DFT results

[r2SCAN meta-GGA] amorphous In-Ga oxide (In:Ga = 1:5), Ga atom (bonded to 4 O; 3.85 Å from the defect) at interstitial H (charge -1; as a hydroxyl; nearest metals Ga at 2.2 Å, Ga at 2.3 Å, Ga at 2.3 Å, Ga at 2.6 Å and Ga at 2.7 Å) (remark: such values missed their lab check; a learned potential made the glass; metals trap two of the electrons, and in HSE06 such forms are almost never as stable as charge +1; includes a lasting rearrangement of the glass): NQCC C_Q for Ga-71 = -16.3 MHz, ηQ = 0.36
[LAK on r²SCAN geometries] amorphous Ga2O3 (a-Ga2O3), Ga atom (bonded to 6 O; 2.71 Å from the defect) at interstitial H (charge +1; as a hydroxyl; nearest metals Ga at 2.3 Å, Ga at 2.4 Å, Ga at 2.7 Å, Ga at 2.7 Å and Ga at 3.0 Å) (remark: such values missed their lab check; a learned potential made the glass; the sign means little, as η is near 1): NQCC C_Q for Ga-71 = 12.8 MHz
[LAK on r²SCAN geometries] amorphous oxide of In and Ga in the atomic ratio 1:2, Ga atom (bonded to 4 O; to 5 O without the defect; 2.33 Å from the defect) at an O vacancy holding one H (charge +1; as H on metal; the missing O was bonded to 1 In and 2 Ga; nearest metals Ga at 1.9 Å, In at 2.2 Å, Ga at 2.3 Å, Ga at 3.1 Å and Ga at 3.7 Å) (remark: such values missed their lab check; a learned potential made the glass): NQCC C_Q for Ga-71 = 28.9 MHz
[LAK on r²SCAN geometries] amorphous oxide of Ga and Zn in the atomic ratio 5:1, Ga atom (bonded to 4 O; 3.20 Å from the defect) at interstitial H (charge -1; as H on metal; nearest metals Ga at 1.6 Å, Ga at 2.3 Å, Ga at 2.6 Å, Ga at 3.0 Å and Ga at 3.2 Å) (remark: such values missed their lab check; a learned potential made the glass; usually not the lowest form at this charge): NQCC C_Q for Ga-71 = 20.5 MHz
[HSE06 on r²SCAN geometries] amorphous Ga-Zn oxide (Ga:Zn = 2:1), Ga atom (bonded to 4 O; 3.16 Å from the defect) at an O vacancy holding one H (charge +1; as H on metal; the missing O was bonded to 2 Ga and 1 Zn; nearest metals Ga at 1.8 Å, Zn at 2.1 Å, Ga at 2.7 Å, Ga at 3.6 Å and Ga at 3.6 Å) (remark: such values missed their lab check; a learned potential made the glass; the sign means little, as η is near 1): NQCC C_Q for Ga-71 = -18.3 MHz